According to r²SCAN+rVV10 with HSE06 band edges + a hydrogenic model with r²SCAN's band mass, Li at an interstitial site in alpha-bismuth(III) telluride (remark: a lower state may be missing; spin-orbit coupling matters here, and is left out; this method missed its lab check) has a (1+/0) donor level above the valence band of 0.84 eV and a (1+/0) donor level below the conduction band of 0.00 eV.
According to DD-r²SCAN, a Fe-for-Ga substitution neighboring a N vacancy defect in GaN (gallium(III) nitride) (net spin moment: 5 μB for charge +3, 4 μB for charge +2, metastable defect configuration for charge +2) has a (3+/2+) triple donor level above the valence band of 0.48 eV and a (3+/2+) triple donor level below the conduction band of 3.21 eV.
At the r²SCAN level, a La-for-Zr substitution neighboring an O vacancy defect in ordered Hf0.5Zr0.5O2 (Pc) (ordered alloy, ground-state structure in each charge state) (remark: not checked against measurements) shows a (0/1-) acceptor level above the valence band of 3.80 eV, a dε(0/-1)/dP, referenced to the VBM of 7 meV/GPa and a pressure derivative of the (0/-1) level depth below the conduction-band minimum of 6 meV/GPa.
At the G₀W₀@r²SCAN + r²SCAN relaxation energies level, a Se-for-O substitution in rutile germanium oxide (P4_2/mnm) (remark: the host's gap may be too narrow; not converged with the cell's size; not checked against measurements) shows a (1+/0) donor level above the valence band of 1.97 eV.
At the HSE06 level, a K-for-Ga substitution in ordered Ga0.25Al0.75P (P-43m) (ordered alloy) shows a (1+/0) donor level above the valence band of 0.55 eV, a (1+/0) donor level below the conduction band of 1.75 eV, a (0/1-) acceptor level above the valence band of 0.95 eV, a (0/1-) acceptor level below the conduction band of 1.36 eV, a (1-/2-) double acceptor level above the valence band of 1.34 eV and a (1-/2-) double acceptor level below the conduction band of 0.96 eV.
At the HSE06 level, an As-for-Si substitution neighboring a Si vacancy defect in 4H-carborundum (P6_3mc) (one Si(h) and one Si(k) site, total magnetic moment 1 μB in charge state -2 and 0 μB in charge state -3, metastable configuration for charge -2) shows a (2-/3-) triple acceptor level above the valence band of 2.71 eV and a (2-/3-) triple acceptor level below the conduction band of 0.43 eV.
According to PBEsol on r²SCAN geometries, an extra Ni atom in porous organosilicate glass (SiCOH) with two methyl groups to three Si (averaged over the lowest-energy site in each cell) (remark: not checked against measurements; the glass is a bond-switching model) has a (2+/1+) double donor level above the valence band of 0.38 eV and a (1+/0) donor level above the valence band of 2.60 eV.
At the dielectric-dependent range-separated hybrid r²SCAN level, CH3-for-Se substitution in a suspended 2H-MoSe2 monolayer (remark: the same atoms are lower as another defect; such values missed their lab check) shows a (1+/0) donor level above the valence band of 1.25 eV, a (1+/0) donor level below the conduction band of 1.19 eV, a vacuum-aligned ε(+1/0) of -4.74 eV, a (0/1-) acceptor level above the valence band of 2.06 eV, a (0/1-) acceptor level below the conduction band of 0.38 eV and a vacuum-aligned ε(0/-1) of -3.93 eV.
At the r²SCAN level, a Se vacancy defect in ZnSe (zinc(II) selenide) (total magnetic moment 1 μB for q = +1 and 0 μB for q = 0) (remark: one charge is never the lowest (negative U); this method missed its lab check) shows a (1+/0) donor level above the valence band of 0.59 eV and a (1+/0) donor level below the conduction band of 1.28 eV.
According to HSE06, a vacancy of Sn in rutile SnO2 (P42/mnm) (net spin 2 μB at charge -2 and 1 μB at charge -3) (remark: one charge is never the lowest (negative U)) has a (2-/3-) triple acceptor level above the valence band of 2.20 eV and a (2-/3-) triple acceptor level below the conduction band of 0.66 eV.
At the DD-RSH-CAM level, a Si-for-Al substitution in magnesium aluminum oxide spinel (Fd-3m) (remark: a lower state may be missing; the host's gap may be too wide; this method missed its lab check) shows a (1+/1-) transition level above the valence band of 8.40 eV and a (1+/1-) transition level below the conduction band of 0.83 eV.
At the r²SCAN level, a single Y impurity atom in glassy SiOₓ with x = 1.5 (averaged over the lowest-energy site in each cell) (remark: not checked against measurements; the glass is a bond-switching model) shows a (3+/1+) transition level above the valence band of 0.24 eV and a (1+/0) donor level above the valence band of 2.09 eV.